{"formula": "low-density amorphous InGaZnO4 (5.24 g/cm³)", "case": "Zn atom (neighbours O at 1.93, 1.93, 1.95 and 2.17 Å; nearest metal Ga at 2.85 Å; 2.53 Å from the defect) at interstitial H (charge +1; as a hydroxyl; nearest metals Ga at 2.5 Å, Zn at 2.5 Å, Zn at 2.9 Å, In at 3.1 Å and In at 3.4 Å)", "xc": "r2SCAN", "remark": "such values missed their lab check; a learned potential made the glass", "⁶⁷Zn quadrupolar coupling constant C_Q [MHz]": 26.1, "quadrupolar asymmetry parameter ηQ": 0.16}